Computed values

Formula & Case & Theory & Remark & Result \\
\hline
antipolar orthorhombic (Pbca) HfO2 with Ce on 6.25% of the cation sites & clamped to the polar phase's (111) plane at +2% biaxial strain, in its own lowest orientation, one quasi-random Hf30Ce2O64 cell & HSE06 on r2SCAN+rVV10 geometries & not checked against measurements & ΔE_HOMO relative to the polar Pca2_1 film, aligned at the anions -0.06 eV; lowest unoccupied level relative to that of the polar Pca21 film, aligned at the anions -0.06 eV \\
surface step Al(C₂H₅)₂* + RuCl₂(CO)₃* → Al(C₂H₅)₂Cl* + RuCl(CO)₃* on the aluminum-terminated (100) face of RuAl & - & r2SCAN+rVV10//rev-vdW-DF2 & this method puts whole depositions too far uphill & energy change of the surface reaction, each species adsorbed on its own -1.38 eV \\
h-BN & ruthenium in an interstitial position (Ruᵢ) & HSE06 & a lower state may be missing; this method missed its lab check & most positive stable charge state 2 e; lower end of the stable charge-state range -2 e \\
the reaction OSiO* → SiO* + O* on Si-terminated PtSi(011) (axes b < a < c) & - & harmonic transition-state theory on RPBE//rev-vdW-DF2 & - & 200 °C forward rate constant, log10(k/s⁻¹) -4.9; 300 °C forward rate constant, log10(k/s⁻¹) -1.8; 400 °C forward rate constant, log10(k/s⁻¹) 0.4 \\
low-density amorphous InGaZnO₄ (4.75 g/cm³) & O vacancy (charge +1; the missing O was bonded to 3 In; nearest metals In at 2.2 Å, In at 2.3 Å, In at 3.0 Å, Zn at 3.2 Å and In at 3.7 Å) & LAK on r2SCAN geometries & not checked against measurements; a learned potential made the glass; this form is never the stable one in HSE06 & second-moment width √M2 of the full In, Ga and H ESR hyperfine envelope 244.0 mT; residual In, Ga and H hyperfine-induced ESR width without the dominant nucleus (SD of the full spectrum about its centre) 154.0 mT; PR_spin (fraction of cell, ≈170 atoms) 0.074 \\
t-Hf₀.₅Zr₀.₅O₂:Ga (P42/nmc) with 6.25% Ga on the cation sublattice and 1.56% charge-compensating V_O on the O sublattice & stress-free, one quasi-random Hf15Zr15Ga2O63 cell & PBEsol & not checked against measurements & mean optical dielectric constant 5.31 \\
gas-phase reaction Si(OEt)4 + HF → SiF(OEt)3 + EtOH & - & CCSD(T)//PBE0-D3(BJ) & not checked against measurements; the barrier from the reactants' complex may be much higher & apparent enthalpy barrier of the single step at 298 K, relative to infinitely separated reactants 57.1 kJ/mol \\
amorphous InGaZnO_x (In/Ga/Zn molar ratio 2/2/1) & O atom (neighbours Zn at 1.91 Å (which has 4 O), In at 2.14 Å (6 O), In at 2.18 Å (5 O), In at 2.25 Å (6 O)), defect-free, quenched sample 1 & HSE06 ΔSCF on r2SCAN geometries & not checked against measurements; a learned potential made the glass & O 1s core-level binding energy shift relative to the O average in the defect-free film -0.51 eV \\
In–N bond cleavage in In(OH)F(H₂O)-NHIn(OH)₂(H₂O) (a cluster model of InN) by F⁻ in aqueous solution & 3 further explicit waters, etchant at 1 mol/L, a path on which the metal first binds the new group & ωB97M-V/SMD//B3LYP-D4 & this method missed its lab check; the change with temperature is unreliable; the metal has fewer neighbors than in many solids, so may react far more easily than its film; the metal may hold too few waters; ωB97M-V's barriers on metals are below measured ones; forms with a further bridge, which can be much lower, were left out & Gibbs free energy of activation ΔG‡ at 80 °C for the greatest climb from the reactants or any previously reached minimum 65.6 kJ/mol; log10(k_Eyring/s⁻¹) per bond at 80 °C with 1 mol/L etchant 3.2 \\
SiCl₃ on (131)-oriented C54 TiSi₂ with a mixed Si/Ti terminating layer (crystal axes chosen so that a < b < c) & - & optB88-vdW//rev-vdW-DF2 & the same calculation in rev-vdW-DF2 missed its lab check; some starts fell apart, so it may be short-lived & ΔEf (vs. HCl(g), SiH₄(g), H₂(g)) -4.54 eV \\
OH-terminated amorphous Al₂O₃ (7.2 OH nm⁻²) & reaction W(CO)6 → W(CO)5* + CO at a full inhibitor layer of aniline (bound by aniline + OH* → C6H6N* + H2O; 4.5 per nm²), less one molecule per cell,, 1.11 nm² cell, gas at 10 Pa & transition-state theory on r2SCAN+rVV10 & not checked against measurements; from a constrained structure, not a true saddle; one patch of a glass that a learned potential made; the slab has a lower form; with estimated vibrations & log10 of the attempt frequency for reaction from the adsorbed state in s⁻¹ at 250 °C 12.1; log10 of the first-order rate constant for reaction of the adsorbed species, in s⁻¹, at 250 °C -14.0 \\
outward diffusion of O at the Al-terminated γ-TiAl(110) surface & indices of the four-atom cell, the most weakly bound atom of an adsorbed layer of 4.4 O atoms/nm² (3 per cell), with the others left on the surface, from its most stable site up to 2.15 Å deep to that on the surface & r2SCAN+rVV10 + harmonic transition-state theory on rescaled rev-vdW-DF2 geometries and vibrations & not checked against measurements; the slab may have a lower magnetic state; the shallow and deep sites lie at nearly one depth & log₁₀(k/s⁻¹) at 200 °C 3.1; log₁₀(k/s⁻¹) at 300 °C 4.8; log₁₀(k/s⁻¹) at 400 °C 6.1 \\
amorphous In-Zn-O with In:Zn = 1:1 & O atom (bonded to 1 In and 3 Zn at 1.95 to 2.11 Å), defect-free, quenched sample 3 & r2SCAN with semicore states & such values missed their lab check; a learned potential made the glass & ¹⁷O quadrupolar coupling constant C_Q 2.87 MHz \\
OH-terminated amorphous SiO₂ (4.1 OH nm⁻²) & reaction [CHO2]* + Ru(tmm)(CO)3 → [CHO2]Ru(tmm)(CO)2* + CO (Ru(tmm)(CO)3 = tricarbonyl(trimethylenemethane)ruthenium) at a full inhibitor layer of HCOOH (bound by HCOOH + OH* → CHO2* + H2O; 4.1 per nm²), less one molecule per cell,, 1.45 nm² cell, gas at 10 Pa & transition-state theory on rev-vdW-DF2//r2SCAN+rVV10 & not checked against measurements; an unconfirmed saddle; one patch of a glass that a learned potential made; the slab has a lower form; with estimated vibrations & Arrhenius activation energy Ea with the adsorbed state as initial state, T = 250 °C 1.68 eV; log10 of the first-order rate constant for reaction of the adsorbed species, in s⁻¹, at 250 °C -4.2; log10(k_rev/s⁻¹) at 250 °C 8.2; log10 of the reactive sticking coefficient at 250 °C -18.4 \\
perovskite SrHfO₃ with 1 Y substituting for Hf and 1 H interstitial per 8 formula units & lowest arrangement found, stress-free, space group P1, pseudocubic axes a ≤ b ≤ c & PBEsol on r2SCAN+rVV10 geometries & not checked against measurements & mean Born dynamical charge of strontium in the a direction 2.43 e; mean Born effective charge Z*bb of Sr 2.54 e; average c-axis Born charge of strontium 2.53 e; mean Born dynamical charge of hafnium in the a direction 5.67 e; mean Born effective charge Z*bb of Hf 5.47 e; average c-axis Born charge of hafnium 5.62 e \\
amorphous In-Zn-O with In:Zn = 1:3 & O atom (bonded to 1 In and 3 Zn; 3.54 Å from the defect) at an O vacancy (charge 0; the missing O was bonded to 2 In and 2 Zn; nearest metals Zn at 1.6 Å, In at 2.0 Å, Zn at 2.2 Å, In at 2.6 Å and Zn at 2.7 Å) & r²SCAN & such values missed their lab check; a learned potential made the glass; it may ionize in a larger cell & ¹⁷O quadrupolar coupling constant C_Q -2.33 MHz; asymmetry ηQ of the quadrupole coupling tensor 0.24 \\